Simulation summary

Task: estimate the PET-OMat-S (machine-learned potential) result for ordered CuS$_{0.5}$Se$_{0.5}$ (#156).
Answer: heat of formation -0.17 eV atom⁻¹

Task: estimate the GFN1-xTB (tight binding) result for GeSi14C (P3m1) (+1.6% uniaxial strain along [11-20]) (remark: doubtful: the cells may differ in a second way, such as a distortion that only some of them made, so their differences needn't come from the stated change).
Answer: E(ε) − E(0) 0.728 meV per atom and axial stress under uniaxial loading (tensile positive) 1.448 GPa

Task: estimate the DFT (PBEsol) result for HfTaNb$_{2}$N$_{4}$ (#166).
Answer: V/N 10.7 Å³ per atom

Task: estimate the MS2 result for Rb$_{2}$AgSbI$_{6}$ (#123).
Answer: calculated band-gap energy 0.00 eV